DFT results

Formula  Symmetry  Functional  Result
monoclinic Na₂PdRh₂Se₆  C2/m  r²SCAN  electrons per atom (filled shells, Pd 4d) 8.7; band centre from the valence band top (filled shells, Pd 4d) -3.72 eV; electrons per atom (filled shells, Rh 4d) 7.9; band centre from the valence band top (filled shells, Rh 4d) -2.24 eV; electrons per atom (filled shells, Se 4p) 4.5; band centre from the valence band top (filled shells, Se 4p) -2.92 eV
tetragonal LaIrPdGa₂  P4/nmm  r²SCAN  electrons per atom (filled shells, Pd 4d) 9.3; band centre from the Fermi level (filled shells, Pd 4d) -3.43 eV; electrons per atom (filled shells, Ga 4s) 1.2; band centre from the Fermi level (filled shells, Ga 4s) -6.83 eV; electrons per atom (filled shells, Ga 4p) 2.0; band centre from the Fermi level (filled shells, Ga 4p) -3.05 eV
AuRhTeO6  P-31c  r²SCAN  electrons per atom (filled shells, Au 5d) 9.0; band centre from the valence band top (filled shells, Au 5d) -3.62 eV; electrons per atom (filled shells, Rh 4d) 7.1; band centre from the valence band top (filled shells, Rh 4d) -2.85 eV; electrons per atom (filled shells, Te 5s) 0.8; band centre from the valence band top (filled shells, Te 5s) -10.45 eV
trigonal Cu₂Al₃  P-3m1  r²SCAN  electrons per atom (filled shells, Cu 3d) 9.7; band centre from the Fermi level (filled shells, Cu 3d) -4.77 eV; electrons per atom (filled shells, Al 3p) 2.4; band centre from the Fermi level (filled shells, Al 3p) -4.37 eV
tetragonal Ti₂FeIr₂AgAl₂  P-4m2  r²SCAN  electrons per atom (filled shells, Ag 4d) 9.7; band centre from the Fermi level (filled shells, Ag 4d) -6.10 eV; electrons per atom (filled shells, Al 3p) 2.5; band centre from the Fermi level (filled shells, Al 3p) -3.88 eV
trigonal Cs₃KMg₂F₉  P-3m1  r²SCAN  electrons per atom (filled shells, Cs 5p) 5.9; band centre from the Fermi level (filled shells, Cs 5p) -4.41 eV; electrons per atom (filled shells, K 3p) 6.0; band centre from the Fermi level (filled shells, K 3p) -9.52 eV; electrons per atom (filled shells, F 2p) 5.8; band centre from the Fermi level (filled shells, F 2p) -1.01 eV
Ti2Rh2BiSb  Pm  r²SCAN  electrons per atom (filled shells, Ti 3d) 2.8; band centre from the valence band top (filled shells, Ti 3d) -1.69 eV; electrons per atom (filled shells, Rh 4d) 8.4; band centre from the valence band top (filled shells, Rh 4d) -2.91 eV; electrons per atom (filled shells, Bi 6s) 1.6; band centre from the valence band top (filled shells, Bi 6s) -11.54 eV
tetragonal Ta₂RuAu  I4/mmm  r²SCAN  electrons per atom (filled shells, Ta 5d) 4.0; band centre from the Fermi level (filled shells, Ta 5d) -2.53 eV; electrons per atom (filled shells, Ru 4d) 7.3; band centre from the Fermi level (filled shells, Ru 4d) -2.57 eV; electrons per atom (filled shells, Au 5d) 9.4; band centre from the Fermi level (filled shells, Au 5d) -5.99 eV
triclinic C₁₂H₂₄CoN₁₈O₁₀  P-1  r²SCAN+rVV10  electrons per atom (filled shells, Co 3d) 7.2; band centre from the valence band top (filled shells, Co 3d) -1.80 eV; electrons per atom (filled shells, C 2p) 1.8; band centre from the valence band top (filled shells, C 2p) -6.80 eV; electrons per atom (filled shells, O 2p) 5.0; band centre from the valence band top (filled shells, O 2p) -5.31 eV
monoclinic Li₃Pa₂PuSe₆  C2/m  r²SCAN  electrons per atom (filled shells, Pa 6d) 2.5; electrons per atom (filled shells, Pa 5f) 1.8; band centre from the valence band top (filled shells, Pa 5f) -1.08 eV; electrons per atom (filled shells, Pu 6d) 2.0; electrons per atom (filled shells, Pu 5f) 5.5; band centre from the valence band top (filled shells, Pu 5f) -0.76 eV
orthorhombic Sr₂Rh₄Sn₃  Cmce  r²SCAN  electrons per atom (filled shells, Rh 4d) 8.6; band centre from the Fermi level (filled shells, Rh 4d) -2.07 eV; electrons per atom (filled shells, Sn 5s) 1.4; band centre from the Fermi level (filled shells, Sn 5s) -7.88 eV; electrons per atom (filled shells, Sn 5p) 2.8; band centre from the Fermi level (filled shells, Sn 5p) -3.12 eV
BaAu2SnTe4  I222  r²SCAN+rVV10  electrons per atom (filled shells, Sn 5p) 2.3; electrons per atom (filled shells, Te 5s) 1.8; band centre from the valence band top (filled shells, Te 5s) -11.39 eV; electrons per atom (filled shells, Te 5p) 4.6; band centre from the valence band top (filled shells, Te 5p) -2.79 eV
CaIr3B2  P6/mmm  r²SCAN  electrons per atom (filled shells, Ir 5d) 8.0; band centre from the Fermi level (filled shells, Ir 5d) -3.59 eV; electrons per atom (filled shells, B 2p) 2.6; band centre from the Fermi level (filled shells, B 2p) -5.15 eV
monoclinic CsNb₃SBr₇  P2₁/c  r²SCAN+rVV10  electrons per atom (filled shells, Br 4p) 5.3; band centre from the Fermi level (filled shells, Br 4p) -3.88 eV
tetragonal CaZnBi₂  P4/nmm  r²SCAN+rVV10  electrons per atom (filled shells, Zn 3d) 10; band centre from the Fermi level (filled shells, Zn 3d) -7.86 eV; electrons per atom (filled shells, Bi 6s) 1.9; band centre from the Fermi level (filled shells, Bi 6s) -11.06 eV; electrons per atom (filled shells, Bi 6p) 4.1; band centre from the Fermi level (filled shells, Bi 6p) -2.65 eV
Li2CeMgSe4  P2/m  r²SCAN  electrons per atom (filled shells, Ce 5d) 2.2; electrons per atom (filled shells, Ce 4f) 1.0; band centre from the valence band top (filled shells, Ce 4f) -0.75 eV; electrons per atom (filled shells, Se 4p) 4.9; band centre from the valence band top (filled shells, Se 4p) -1.60 eV
triclinic C₁₀H₆Cl₂N₂S₂  P-1  r²SCAN+rVV10  electrons per atom (filled shells, C 2p) 2.6; band centre from the valence band top (filled shells, C 2p) -5.38 eV; electrons per atom (filled shells, H 1s) 0.7; band centre from the valence band top (filled shells, H 1s) -6.09 eV; electrons per atom (filled shells, N 2p) 3.5; band centre from the valence band top (filled shells, N 2p) -3.81 eV
orthorhombic tin(II) oxide carbodiimide  Pccn  r²SCAN  electrons per atom (filled shells, Sn 5s) 1.6; band centre from the valence band top (filled shells, Sn 5s) -4.95 eV; electrons per atom (filled shells, Sn 5p) 1.3; band centre from the valence band top (filled shells, Sn 5p) -3.78 eV; electrons per atom (filled shells, C 2p) 1.9; band centre from the valence band top (filled shells, C 2p) -5.96 eV
cubic HfNiCuZn  F-43m  r²SCAN  electrons per atom (filled shells, Zn 3d) 9.9; band centre from the Fermi level (filled shells, Zn 3d) -7.22 eV
monoclinic MnH₂Cl₂  C2/m  r²SCAN+U+rVV10  electrons per atom (filled shells, Mn 3d) 5.2; band centre from the valence band top (filled shells, Mn 3d) -2.81 eV; electrons per atom (filled shells, H 1s) 1.0; band centre from the valence band top (filled shells, H 1s) -3.67 eV; electrons per atom (filled shells, Cl 3p) 5.6; band centre from the valence band top (filled shells, Cl 3p) -2.60 eV
rhombohedral La₂NiTe  R-3m  r²SCAN+rVV10  electrons per atom (filled shells, La 5d) 2.1; band centre from the Fermi level (filled shells, La 5d) -2.15 eV; electrons per atom (filled shells, La 4f) 0.2; band centre from the Fermi level (filled shells, La 4f) -1.68 eV; electrons per atom (filled shells, Ni 3d) 8.9; band centre from the Fermi level (filled shells, Ni 3d) -1.95 eV
FeTa2Se6  C2/m  r²SCAN+rVV10  electrons per atom (filled shells, Fe 3d) 6.5; band centre from the Fermi level (filled shells, Fe 3d) -3.12 eV; electrons per atom (filled shells, Ta 5d) 3.8; electrons per atom (filled shells, Se 4p) 4.4; band centre from the Fermi level (filled shells, Se 4p) -3.46 eV
Y2Pt4SnGe3  P-4m2  r²SCAN  electrons per atom (filled shells, Sn 5p) 2.7; band centre from the Fermi level (filled shells, Sn 5p) -4.20 eV; electrons per atom (filled shells, Ge 4s) 1.4; band centre from the Fermi level (filled shells, Ge 4s) -9.48 eV; electrons per atom (filled shells, Ge 4p) 2.9; band centre from the Fermi level (filled shells, Ge 4p) -4.12 eV
monoclinic Nb₂V₄Ge₃C₃  C2/c  r²SCAN  electrons per atom (filled shells, Ge 4p) 2.8; band centre from the Fermi level (filled shells, Ge 4p) -3.75 eV; electrons per atom (filled shells, C 2p) 3.3; band centre from the Fermi level (filled shells, C 2p) -4.69 eV
monoclinic ordered LaNiGa₀.₅Al₀.₅  Pm  r²SCAN  electrons per atom (filled shells, Ga 4s) 1.2; band centre from the Fermi level (filled shells, Ga 4s) -6.29 eV; electrons per atom (filled shells, Ga 4p) 2.2; band centre from the Fermi level (filled shells, Ga 4p) -2.43 eV; electrons per atom (filled shells, Al 3p) 2.2; band centre from the Fermi level (filled shells, Al 3p) -2.52 eV
monoclinic Ag₅Mn₂Cl₁₂  C2/m  r²SCAN+U  electrons per atom (filled shells, Ag 4d) 9.7; band centre from the Fermi level (filled shells, Ag 4d) -2.91 eV; electrons per atom (filled shells, Mn 3d) 5.2; band centre from the Fermi level (filled shells, Mn 3d) -3.15 eV; electrons per atom (filled shells, Cl 3p) 5.5; band centre from the Fermi level (filled shells, Cl 3p) -2.77 eV
orthorhombic Rb₂MoSe₄  Pnma  r²SCAN+rVV10  electrons per atom (filled shells, Rb 4p) 6.0; band centre from the valence band top (filled shells, Rb 4p) -10.44 eV; electrons per atom (filled shells, Mo 4d) 5.0; electrons per atom (filled shells, Se 4p) 4.6; band centre from the valence band top (filled shells, Se 4p) -1.88 eV
cubic Ti₃ZnC  Pm-3m  r²SCAN  electrons per atom (filled shells, Ti 3d) 2.9; band centre from the Fermi level (filled shells, Ti 3d) -1.99 eV; electrons per atom (filled shells, Zn 3d) 9.9; band centre from the Fermi level (filled shells, Zn 3d) -6.91 eV; electrons per atom (filled shells, C 2p) 3.5; band centre from the Fermi level (filled shells, C 2p) -3.76 eV
monoclinic CsTlHgSe₂  P2/c  r²SCAN+rVV10  electrons per atom (filled shells, Cs 5p) 6.0; band centre from the valence band top (filled shells, Cs 5p) -8.54 eV; electrons per atom (filled shells, Tl 6s) 1.8; band centre from the valence band top (filled shells, Tl 6s) -4.76 eV; electrons per atom (filled shells, Tl 6p) 1.3; electrons per atom (filled shells, Hg 5d) 9.9
orthorhombic Ti₄C₂S  Cmcm  r²SCAN  electrons per atom (filled shells, Ti 3d) 2.9; band centre from the Fermi level (filled shells, Ti 3d) -2.73 eV; electrons per atom (filled shells, C 2p) 3.4; band centre from the Fermi level (filled shells, C 2p) -3.66 eV; electrons per atom (filled shells, S 3p) 4.6; band centre from the Fermi level (filled shells, S 3p) -6.20 eV
monoclinic Ra₂YbAg₅S₆  C2/m  r²SCAN  electrons per atom (filled shells, Ag 4d) 9.8; band centre from the Fermi level (filled shells, Ag 4d) -3.51 eV; electrons per atom (filled shells, Yb 5d) 1.9; electrons per atom (filled shells, Yb 4f) 13.4; band centre from the Fermi level (filled shells, Yb 4f) -1.32 eV; electrons per atom (filled shells, S 3p) 5.1
Sc6Ru5Rh  Immm  r²SCAN  electrons per atom (filled shells, Sc 3d) 1.8; band centre from the Fermi level (filled shells, Sc 3d) -1.88 eV; electrons per atom (filled shells, Ru 4d) 7.6; band centre from the Fermi level (filled shells, Ru 4d) -1.66 eV; electrons per atom (filled shells, Rh 4d) 8.4; band centre from the Fermi level (filled shells, Rh 4d) -2.42 eV